Task: estimate the SevenNet-l3i5 (machine-learned potential) result for KNaNbO6V in Pmmm (on the lattice of KNaTaNbO6).
Answer: lowest optical phonon at the zone centre (negative if imaginary) -554.4 cm⁻¹

Q: What does DFT (r2SCAN) give for NiPtV in Pmmm (+3% biaxial strain in the (001) plane)?
A: The density of states within about 0.2 eV of the Fermi level is 0.845 states/eV per atom.